Computed values

According to DFT (r2SCAN), the (1 1 -1) surface of MgGa2TeO6 (space group C2/c) (GaO-terminated, with MgO beneath, from the bulk band edges) has an electron affinity of 2.90 eV. According to DFT (r2SCAN), a missing yttrium atom neighboring a substitutional silicon impurity at the yttrium site in cubic Y2O3 (remark: the host may rearrange around Si_Y–v_Y(-4); Si_Y–v_Y(-4) may not be converged) has a binding energy (positive if they attract) (Si_Y(-1) + v_Y(-3) → Si_Y–v_Y(-4)) of 0.19 eV. At the hybrid DFT (HSE06) level, La on Hf's site next to Mg on Hf's site in HfO2 (space group Pca21) (remark: the host may rearrange around La_Hf–Mg_Hf(+1)) shows a transition level above valence band (+1/0) of 0.60 eV and a transition level below conduction band (+1/0) of 5.49 eV. At the r2SCAN with HSE06 band edges level, a substitutional magnesium impurity at the aluminum site in InAlP2 (space group P-4m2) shows a unpaired electrons (charge 0) of 1 and a unpaired electrons (charge -1) of 0.00. At the DFT (r2SCAN) level, a neutral Ni vacancy in Fe7Ni (space group Im-3m) (Ni-rich) shows a unrelaxed formation energy of 2.75 eV and a change of net moment of -1.4 μB. According to DFT (r2SCAN), a dilute Ga impurity in face-centered cubic Ir (remark: it replaces Ir) has a heat of solution from its element of -0.47 eV, a heat of solution at saturation of 0.39 eV, a change of volume of -0.1 Å³ per solute atom and a strongest binding with a neighbouring vacancy of 0.00 eV. At the DFT (r2SCAN) level, a neutral missing silicon atom in Ba2Si (space group Pnma) (μ_Si at the Si-rich limit) shows a unrelaxed formation energy of 1.86 eV. According to PBE0, the hydrogen interstitial neighboring a substitutional nitrogen impurity at the oxygen site in monoclinic Ga2O3 (remark: N_O–H_i(+5) may not be converged) has a binding energy (positive if they attract) (N_O(+4) + H_i(+1) → N_O–H_i(+5)) of -1.10 eV. At the DD-RSH-CAM level, P on Si's site in clinopyroxene ZnSiO3 (space group C2/c) shows a transition level above valence band (+1/-1) of 7.40 eV and a transition level below conduction band (+1/-1) of 0.43 eV. According to DFT (r2SCAN), the (001) surface of MnPd6In (space group P4/mmm) (ending in PdIn over 2 Pd and, on the other side, ending in 2 Pd over MnPd) has a mean surface energy of 1.40 J/m² and a mean tensile surface stress averaged over directions of 2.3 N/m. According to hybrid DFT (HSE06), In on Sn's site next to In on Sn's site in alpha-SnO (space group P4/nmm) has a net spin moment (charge 0) of 0 μB, a net spin moment (charge -1) of 1 μB and a net spin moment (charge -2) of 0 μB. At the hybrid DFT (HSE06) level, the (0 1 1) surface of SrAg2SiSe4 (space group I222) (terminated by a half layer of Sr, with Se beneath, from the bulk band edges) shows an electron affinity of 2.46 eV.